Calculated properties

a-TiO$_{2}$–Bi$_{2}$O$_{3}$–ZrO$_{2}$ (90.6 mol% TiO$_{2}$, 4.2 mol% Bi$_{2}$O$_{3}$, 5.2 mol% ZrO$_{2}$) by r2SCAN meta-GGA (remark: a learned potential made the glass) -> zero-frequency dielectric constant 32.7
amorphous Zr60La40 oxide by r2SCAN with HSE06's shift (remark: a learned potential made the glass) -> calculated optical gap E$_{opt}$ from Tauc extrapolation 5.21 eV, n(633 nm) 2.115
a-P$_{14}$Se$_{86}$ (at.%) by r2SCAN meta-GGA (remark: a learned potential made the glass) -> zero-frequency dielectric constant 9.19
amorphous Ge40Sb15Sn15S30 by r2SCAN with HSE06's shift (remark: a learned potential made the glass) -> n(1550 nm) 4.629
amorphous N50Si40H10 at 2.957 g/cm³ by r2SCAN with HSE06's shift (remark: a learned potential made the glass; this method failed a lab check: refractive index) -> n(633 nm) 2.171
a-La$_{2}$O$_{3}$–HfO$_{2}$ (90.5 mol% La$_{2}$O$_{3}$, 9.5 mol% HfO$_{2}$) by r2SCAN meta-GGA (remark: a learned potential made the glass) -> zero-frequency dielectric constant 29.3
a-Si$_{0.7}$Ca$_{0.3}$O$_{0.7}$N$_{0.67}$ by r2SCAN meta-GGA (remark: a learned potential made the glass) -> zero-frequency dielectric constant 9.42
a-SiO$_{2}$–Al$_{2}$O$_{3}$ (91.3 mol% SiO$_{2}$, 8.7 mol% Al$_{2}$O$_{3}$) by r2SCAN meta-GGA (remark: a learned potential made the glass) -> zero-frequency dielectric constant 4.29
amorphous Si50Ta24Hf21Zr5 oxide by r2SCAN meta-GGA (remark: a learned potential made the glass) -> zero-frequency dielectric constant 8.24
Fe$_{66}$Cr$_{8}$B$_{17}$C$_{9}$ metallic glass (at.%) by r2SCAN meta-GGA (remark: a learned potential made the glass) -> gravimetric density 7.149 g/cm³, mean coordination 11.7, average distance between bonded atoms 2.443 Å, formation energy per atom 0.119 eV atom⁻¹
a-Nb$_{2}$O$_{5}$–SiO$_{2}$ (62.6 mol% Nb$_{2}$O$_{5}$, 37.4 mol% SiO$_{2}$) by r2SCAN meta-GGA (remark: a learned potential made the glass) -> zero-frequency dielectric constant 17.3
amorphous Zr83Nb17 oxide by r2SCAN+rVV10 (remark: a learned potential made the glass) -> gravimetric density 5.384 g/cm³, tensile modulus 127 GPa, average cation coordination number 6.58, average distance between bonded atoms 2.116 Å, formation energy per atom -3.50 eV atom⁻¹
a-Al$_{2}$O$_{3}$–SiO$_{2}$–La$_{2}$O$_{3}$ (30.3 mol% Al$_{2}$O$_{3}$, 50.2 mol% SiO$_{2}$, 19.5 mol% La$_{2}$O$_{3}$) by a learned potential -> specific mass 3.716 g/cm³, atom density 71.82 atoms/nm³, average cation coordination number 4.924
a-Si$_{18}$Te$_{69}$Se$_{13}$ (at.%) by r2SCAN with HSE06's shift (remark: a learned potential made the glass) -> n(1550 nm) 3.721
a-ZnO–GeO$_{2}$–WO$_{3}$–In$_{2}$O$_{3}$ (40.4 mol% ZnO, 31.9 mol% GeO$_{2}$, 21.3 mol% WO$_{3}$, 6.4 mol% In$_{2}$O$_{3}$) by r2SCAN meta-GGA (remark: a learned potential made the glass) -> zero-frequency dielectric constant 10.7
a-Ge$_{8}$Te$_{33}$Se$_{59}$ (at.%) by r2SCAN meta-GGA (remark: a learned potential made the glass) -> zero-frequency dielectric constant 17.5
a-Si$_{0.83}$Y$_{0.17}$O$_{0.54}$N$_{0.92}$ by r2SCAN with HSE06's shift (remark: a learned potential made the glass) -> calculated optical gap E$_{opt}$ from Tauc extrapolation 4.55 eV, n(633 nm) 1.920
a-Al$_{2}$O$_{3}$–SiO$_{2}$ (53.8 mol% Al$_{2}$O$_{3}$, 46.2 mol% SiO$_{2}$) by r2SCAN with HSE06's shift (remark: a learned potential made the glass) -> calculated optical gap E$_{opt}$ from Tauc extrapolation 5.92 eV, n(633 nm) 1.633
a-Sn$_{9}$Ge$_{36}$Se$_{55}$ (at.%) by r2SCAN with HSE06's shift (remark: a learned potential made the glass) -> n(1550 nm) 3.199
a-ZrO$_{2}$–Nb$_{2}$O$_{5}$ (83.7 mol% ZrO$_{2}$, 16.3 mol% Nb$_{2}$O$_{5}$) by r2SCAN+rVV10 (remark: a learned potential made the glass) -> gravimetric density 5.330 g/cm³, tensile modulus 124 GPa, average cation coordination number 6.39, average distance between bonded atoms 2.094 Å, formation energy per atom -3.42 eV atom⁻¹
a-TiO$_{2}$–Nb$_{2}$O$_{5}$–Ta$_{2}$O$_{5}$–Bi$_{2}$O$_{3}$ (46.2 mol% TiO$_{2}$, 20 mol% Nb$_{2}$O$_{5}$, 18.5 mol% Ta$_{2}$O$_{5}$, 15.4 mol% Bi$_{2}$O$_{3}$) by r2SCAN+rVV10 (remark: a learned potential made the glass) -> gravimetric density 6.007 g/cm³, tensile modulus 76.3 GPa, average cation coordination number 5.59, average distance between bonded atoms 2.027 Å, formation energy per atom -2.79 eV atom⁻¹
amorphous N49Si26B13H12 at 2.639 g/cm³ by r2SCAN+rVV10 (remark: a learned potential made the glass) -> tensile modulus 213 GPa, average distance between bonded atoms 1.680 Å, formation energy per atom -0.949 eV atom⁻¹, scalar pressure -1.8 GPa
a-Ge$_{20}$Sb$_{5}$Te$_{29}$Se$_{46}$ (at.%) by r2SCAN with HSE06's shift (remark: a learned potential made the glass) -> n(1550 nm) 3.026
amorphous Sb25Ge21Se29Te25 by r2SCAN+rVV10 (remark: a learned potential made the glass) -> gravimetric density 5.339 g/cm³, tensile modulus 23.6 GPa, mean coordination 2.75, average distance between bonded atoms 2.667 Å, formation energy per atom -0.0679 eV atom⁻¹